Within r2SCAN, Ti2CN (Fd-3m) is found to have a magnetic moment of 0.0 μB per atom.

rhombohedral Ta4S9 (R3m) was studied in r2SCAN+rVV10, where its density equals 5.71 g/cm³, its energy above competing phases equals 112 meV/atom, its cohesive energy equals 5.72 eV/atom and its states at Fermi level equals 0.58 per eV per atom.

Within r2SCAN+rVV10, monoclinic Li3Tl2Cd6InTe4Se8 (101) (P2) (remark: perhaps lowered by a distortion) is found to have a surface energy of 0.5 J/m².

Sc2Si2S7 (P21/c) was studied in r2SCAN, where its volume equals 21 Å³ per atom.

Within HSE06, orthorhombic ZnBeTe2 (Pna2_1) is found to have a volume of 25 Å³ per atom.

tetragonal CaLu2O4 (210) (P4_122) was studied in r2SCAN, where its surface energy equals 1.2 J/m².

Within r2SCAN+rVV10, monoclinic Li2P2Se6 (C2/m) is found to have a formation energy of -0.5 eV per atom.

Within r2SCAN, rocksalt SrTe is found to have a formation energy of -2.0 eV per atom.

rhombohedral Ca5GdF12 (R32) was studied in r2SCAN (remark: the magnetic order is undecided), where its largest atomic moment equals 6.30 μB, its magnetisation equals 0.32 T and its size of the spin polarisation at Fermi level equals 59 %.

Within the single-layer tool (HSE06, on r2SCAN+rVV10's structure), trigonal Si7C7H (P-3m1) is found to have a band gap of a free layer in HSE06 of 2.70 eV.

triclinic Ti4Sn14IrSbO40 (P-1) was studied in r2SCANh, where its calculated band gap equals 1.7 eV.

NbTeSeBr2 (P-1) was studied in r2SCAN+D4, where its volume equals 29 Å³ per atom.

orthorhombic MgOsB2 (Pnma) was studied in r2SCAN, where its volume equals 11 Å³ per atom.

orthorhombic YbWO4 (Pbcn) was studied in r2SCAN, where its largest atomic moment equals 0.20 μB, its magnetisation equals 0.00 T and its lead of parallel spins over the best other order equals 2 meV per magnetic atom.

Within r2SCAN, rhombohedral B2TeSe (R3m) is found to have a bulk modulus of 34 GPa.

trigonal Zr33Pd2Au10C30 (P3) was studied in r2SCAN, where its volume equals 14 Å³ per atom.